orthorhombic Sr2Pd5Zn5 [Pmmm]
functional: r2SCAN
partial DOS of Sr 4d states at EF per eV and Sr atom: 0.43
partial DOS of Pd 4d states at EF per eV and Pd atom: 0.14
partial DOS of Zn 3d states at EF per eV and Zn atom: 0.008

trigonal Ti10BBi6 [P-31m]
functional: r2SCAN
partial DOS of Ti 3d states at EF per eV and Ti atom: 0.99
partial DOS of B 2p states at EF per eV and B atom: 0.058
partial DOS of Bi 6s states at EF per eV and Bi atom: 0.005
partial DOS of Bi 6p states at EF per eV and Bi atom: 0.063

monoclinic Ti7As4 [C2/m]
functional: r2SCAN
partial DOS of Ti 3d states at EF per eV and Ti atom: 0.92
partial DOS of As 4s states at EF per eV and As atom: 0.006
partial DOS of As 4p states at EF per eV and As atom: 0.059

orthorhombic ThP2 [Pnma]
functional: r2SCAN
partial DOS of Th 6d states at EF per eV and Th atom: 0.073
partial DOS of Th 5f states at EF per eV and Th atom: 0.054
partial DOS of P 3p states at EF per eV and P atom: 0.082

monoclinic Ti4IrIn [C2/m]
functional: r2SCAN
partial DOS of Ti 3d states at EF per eV and Ti atom: 0.67
partial DOS of Ir 5d states at EF per eV and Ir atom: 0.38
partial DOS of In 5s states at EF per eV and In atom: 0.036
partial DOS of In 5p states at EF per eV and In atom: 0.21

monoclinic Ba6CuAg2 [P2_1/c]
functional: r2SCAN
partial DOS of Ba 5d states at EF per eV and Ba atom: 0.84
partial DOS of Cu 3d states at EF per eV and Cu atom: 0.033
partial DOS of Ag 4d states at EF per eV and Ag atom: 0.018

Y2RhAl8 [P4/mmm]
functional: r2SCAN
partial DOS of Y 4d states at EF per eV and Y atom: 0.43
partial DOS of Rh 4d states at EF per eV and Rh atom: 0.28
partial DOS of Al 3p states at EF per eV and Al atom: 0.21

orthorhombic YZr2 [Cmcm]
functional: r2SCAN
partial DOS of Y 4d states at EF per eV and Y atom: 1.02
partial DOS of Zr 4d states at EF per eV and Zr atom: 0.94

orthorhombic W2RuB2 [Immm]
functional: r2SCAN
partial DOS of W 5d states at EF per eV and W atom: 0.47
partial DOS of Ru 4d states at EF per eV and Ru atom: 0.64
partial DOS of B 2p states at EF per eV and B atom: 0.075

orthorhombic La12ZnSi5 [Immm]
functional: r2SCAN
partial DOS of La 5d states at EF per eV and La atom: 1.05
partial DOS of La 4f states at EF per eV and La atom: 0.097
partial DOS of Zn 3d states at EF per eV and Zn atom: 0.022
partial DOS of Si 3p states at EF per eV and Si atom: 0.22

cubic Pd3In [Pm-3m]
functional: r2SCAN
partial DOS of Pd 4d states at EF per eV and Pd atom: 0.76
partial DOS of In 5s states at EF per eV and In atom: 0.19
partial DOS of In 5p states at EF per eV and In atom: 0.15

Y6C2OSe3 [C2/m]
functional: r2SCAN
partial DOS of Y 4d states at EF per eV and Y atom: 0.56
partial DOS of C 2p states at EF per eV and C atom: 0.078
partial DOS of O 2p states at EF per eV and O atom: 0.047
partial DOS of Se 4p states at EF per eV and Se atom: 0.067

orthorhombic CrGeOS [Imm2]
functional: r²SCAN+rVV10
partial DOS of Cr 3d states at EF per eV and Cr atom: 0.78
partial DOS of Ge 4s states at EF per eV and Ge atom: 0.048
partial DOS of Ge 4p states at EF per eV and Ge atom: 0.23
partial DOS of O 2p states at EF per eV and O atom: 0.14
partial DOS of S 3p states at EF per eV and S atom: 0.17

tetragonal Zr5RuSb2 [I4/mcm]
functional: r2SCAN
partial DOS of Zr 4d states at EF per eV and Zr atom: 1.16
partial DOS of Ru 4d states at EF per eV and Ru atom: 0.88
partial DOS of Sb 5s states at EF per eV and Sb atom: 0.014
partial DOS of Sb 5p states at EF per eV and Sb atom: 0.10

tetragonal TiTe [I4_1md]
functional: r2SCAN
partial DOS of Ti 3d states at EF per eV and Ti atom: 0.29
partial DOS of Te 5s states at EF per eV and Te atom: 0.001
partial DOS of Te 5p states at EF per eV and Te atom: 0.007

tetragonal YScCuAg [P4mm]
functional: r2SCAN
partial DOS of Y 4d states at EF per eV and Y atom: 0.77
partial DOS of Sc 3d states at EF per eV and Sc atom: 0.84
partial DOS of Cu 3d states at EF per eV and Cu atom: 0.099
partial DOS of Ag 4d states at EF per eV and Ag atom: 0.045